Computed values

hexagonal AlCrHfC (P-6m2, #187)
functional: DFT (r2SCAN)
length of lattice vector a: 3.107 Å
c: 13.60 Å

tetragonal SnGeSi2O8 (P-4, #81)
functional: hybrid DFT (HSE06)
length of lattice vector a: 5.137 Å
c: 7.728 Å